Calculations on 6H-SiC (P6$_3$mc) (under +5.4% shear between [11$\bar{2}$0] and [0001]) with EDIP (force field) yield a strain energy E$_s$ of 13.18 meV per atom and a σ$_{shear}$ of 7.370 GPa.
With EAM (force field), we obtain for gamma-TiCu (P4/nmm) (+1.5% uniaxial deformation along [110]) a strain energy E$_s$ of 1.021 meV per atom and a uniaxial stress (tension positive) of 1.504 GPa.
Calculations on monoclinic In$_4$Al$_2$N$_3$P$_3$ (Cm) (under +6.75% shear between [010] and [100]) with PET-OMat-S (machine-learned potential) yield a strain energy E$_s$ of 10.19 meV per atom and a σ$_{shear}$ of 2.488 GPa.
With PET-OMAD-S (machine-learned potential), we obtain for monoclinic Pt$_2$Pd$_2$GeSi$_3$ (Pm) (ε$_{biax}$ = +1% in the (001) plane) a strain energy E$_s$ of 2.003 meV per atom and an average in-plane stress (tensile positive) of 2.078 GPa.